Crystal  System  Functional  Remark  Result
clean GaN(101̄0) but for one Mg atom in the closest like top site not directly bonded to the site  reaction NH3(g) + CH3* → NH2* + CH4(g) (exchange with a surface group; the molecule's H atom bonds to the surface group's C atom, and the rest of the molecule stays on the surface) at a surface Ga atom, H on an adjacent N, 1.32 nm² surface cell  r2SCAN+rVV10  -  transition-state Bader charge of the reacting Ga atom 1.66 e; transition-state Bader charge of the reacting C atom -0.44 e; transition-state Bader charge of the reacting N atom -1.26 e; transition-state Bader charge of the reacting H atom 0.34 e
otherwise pristine GaP(110) surface  reaction AsH2C(CH3)3(g) + CH3* → AsHC(CH3)3* + CH4(g) (exchange with a surface group; the molecule's H atom bonds to the surface group's C atom, and the rest of the molecule stays on the surface) at a surface Ga atom, H on an adjacent P atom, 1.25 nm² surface cell  r2SCAN+rVV10  charges from the smooth valence density  transition-state Bader charge of the reacting gallium atom 0.97 e; transition-state Bader charge of the reacting carbon atom -0.43 e; transition-state Bader charge of the reacting arsenic atom 0.32 e; transition-state Bader charge of the reacting hydrogen atom 0.14 e